Computed values

crystal; case; functional; remark; max. O displacement from ideal site [Å]
(Ga, Li)-codoped rock-salt MgO (1 Ga and 1 Li replacing Mg, 16 formula units); lowest-energy arrangement identified, zero stress, space group I4/mmm; r²SCAN+rVV10; not checked against measurements; 0.12
8-formula-unit perovskite CaTiO3 cell containing 2 Nd in place of Ca and 1 vacant Ca site; most stable configuration found, fully relaxed cell, orthorhombic Pmm2; r²SCAN+rVV10; not checked against measurements; 0.45
(B, Li)-codoped rock-salt MgO (1 B and 1 Li replacing Mg, 16 formula units); most stable configuration found, cell and ions fully relaxed, Cm symmetry; r²SCAN+rVV10; not checked against measurements; 0.35
perovskite SrTiO3 with 4 Ca for Sr in 8 formula units; one quasi-random cell, (111) film at +2% biaxial strain, space group P1; r²SCAN+rVV10; not checked against measurements; 0.41
perovskite BaZrO3 with 1 Zn for Zr and 1 O vacancy in 8 formula units; lowest arrangement found, stress-free, space group Cm; r²SCAN+rVV10; "not checked against measurements; its symmetry isn't settled"; 0.18